DFT results

## uncovered (110) face of tantalum, W atom (in F4W; bonded to 4 F, and to Ta of the surface) of reacted WF6 (split into F4W (on Ta) and 2 × F (on Ta)), surface coverage 0.81 nm⁻²
PBEsol ΔSCF on r²SCAN+rVV10 geometries results
remark: not checked against measurements; other products may be lower; less sure for a transition metal in a compound
EB(W 4f7/2) + Φ(adsorbate-free surface) − EB(W 4f7/2 of W bonded to 6 F in gas-phase WF6): -7.96 eV

## clean C54-TiSi2(001), W atom (bonded to 5 Cl, and to 2 Si and 2 Ti of the surface) of intact adsorbed WCl5, surface coverage 0.64 nm⁻²
PBEsol ΔSCF on r²SCAN+rVV10 geometries results
remark: not checked against measurements; the thin slab distorts; the surface is metastable, as it has a lower form; at best metastable, as a reacted form is lower; about the mean of a spin-split line; less sure for a transition metal in a compound
EB(W 4f7/2) + Φ(adsorbate-free surface) − EB(W 4f7/2 of W bonded to 6 F in gas-phase WF6): -9.64 eV